First-principles data

Q: What does transition-state theory on rev-vdW-DF2//r2SCAN+rVV10 (no better than guessing on published processes) give for the initial uptake of bis(ethylcyclopentadienyl)ruthenium after the inhibitor butanal (100 Pa; a full layer wherever it stays) on uncovered Ru(0001) vs. NH2/NH-terminated amorphous Si3N4 (4.3 and 4.3 per nm² respectively) (precursor at 10 Pa) (remark: this method missed its lab check on sticking probabilities; first steps on ideal surfaces, not a film's selectivity; one patch of a glass that a learned potential made; the slab has a lower form; this approach missed its lab check on selectivity; uptake on Ru(0001) is rough; uptake on Si3N4 is rough)?
A: The decadic logarithm of the uptake rate ratio r(Ru(0001))/r(Si3N4) at 150 °C is 10.1, the decadic logarithm of the uptake rate ratio r(Ru(0001))/r(Si3N4) at 250 °C is 8.1 and the decadic logarithm of the uptake rate ratio r(Ru(0001))/r(Si3N4) at 350 °C is 6.8.